According to PBEsol, the band of the bend of OH bonded to Si (mixed with the Si-O stretch of OH bonded to Si; one mode per cell) at the reacting site before the step O-MoCl4* + SiH4 → O-MoHCl3* + SiH3Cl (earlier: MoCl5 binds at O-H and loses Cl as HCl) on α-cristobalite SiO2(101) with a single-silanol density of 4.9 nm⁻² (1.6 nm² surface cell) (remark: not checked against measurements) has a surface-normal component of the infrared intensity per cell of 3.2 km/mol.
At the HSE06-D3(BJ)//r2SCAN+rVV10 level, the reaction O-H* + SiCl4 → O-SiCl3* + HCl (first ligand exchange) on hydroxylated monoclinic-phase HfO2(-111) at 2.3 terminal OH, 2.3 bridging OH and 2.3 H2O per nm² (cell area 1.31 nm²) (remark: r2SCAN+rVV10 missed its lab check on barriers; a higher saddle may lie on the way; other bonds change too; the saddle covers only part of the step) shows a transition-state energy above the adsorbed reactants of 0.81 eV, a transition state energy ETS referenced to the non-interacting reactants of -0.31 eV and an effective barrier with desorption included (largest climb from any state to a later one along the reaction path) of 1.63 eV.